Simulation summary

1. TlBi2Cl7 (P-1), In substituting for Tl, 1 in 4: HSE06 hybrid DFT calculated widest band gap in the vicinity of the Fermi level 3.904 eV, calculated E_LUMO − E_HOMO 3.904 eV
2. Ga3AlAs2Sb2 (Cmm2): r2SCAN+D3(BJ)-ATM calculated widest band gap in the vicinity of the Fermi level 0.480 eV, calculated E_LUMO − E_HOMO 0.480 eV
3. cubic K3Bi (Fm-3m): r2SCAN+D4 calculated widest band gap in the vicinity of the Fermi level 0.764 eV, calculated E_LUMO − E_HOMO 0.764 eV
4. triclinic Cu2InAlSSe3 (P1), Br substitutional on S, on 1 of 4 sublattice sites: r2SCAN meta-GGA calculated widest band gap in the vicinity of the Fermi level 0.594 eV, calculated E_LUMO − E_HOMO 0.000 eV
5. trigonal W2SSe2Te (P3m1): DD-r2SCANH calculated widest band gap in the vicinity of the Fermi level 0.951 eV, calculated E_LUMO − E_HOMO 0.951 eV
6. hexagonal NaBeP (P-6m2): HSE06 hybrid DFT calculated widest band gap in the vicinity of the Fermi level 1.285 eV, calculated E_LUMO − E_HOMO 1.285 eV
7. ZnO (Pm-3n), S substituting for O, 1 in 12: HSE06 hybrid DFT calculated widest band gap in the vicinity of the Fermi level 2.431 eV, calculated E_LUMO − E_HOMO 2.431 eV [lab value: undoped ZnO (P63mc): band gap = 3.3 eV (298 K)]
8. orthorhombic Cu2CdSiS4 (Pmn2_1), Ge substitutional on Cd, on 1 of 4 sublattice sites: r2SCAN meta-GGA calculated widest band gap in the vicinity of the Fermi level 1.663 eV, calculated E_LUMO − E_HOMO 1.663 eV [lab value: undoped Cu2CdSiS4 (orthorhombic, Pmn21): band gap = 2.45 eV]